Computed values

## rhombohedral RaPbSe2 [R-3m]
AK13 results
mean electronic relative permittivity: 6.466
long-wavelength refractive index (mean over directions): 2.543

## tetragonal MoIr2Cu [P4/mmm]
HSEsol results
volume: 13.5 Å³/atom

## NiAs-type scandium monotelluride, -1% uniaxial strain along [1-100]
DFT (r2SCAN) results
remark: without LO-TO splitting
highest zone-center phonon frequency: 214 cm-1

## B2 MnPd, +2% biaxial strain in the (110) plane
DFT (r2SCAN) results
remark: not the ground state
net magnetic moment: 2.30 μB/atom

## PtPd5 [Cmmm]
DFT (PBEsol) results
remark: without LO-TO splitting
highest zone-center phonon frequency: 225 cm-1

## orthorhombic In4GaAs4P [Imm2]
hybrid DFT (HSE06) results
calculated band gap: 0.57 eV

## VMo2CrO6 [R3], at 2 GPa
r2SCAN+rVV10 results
volume: 9.6 Å³/atom

## tetragonal zinc aluminum telluride [P-42m]
DFT (r2SCAN) results
volume: 30.8 Å³/atom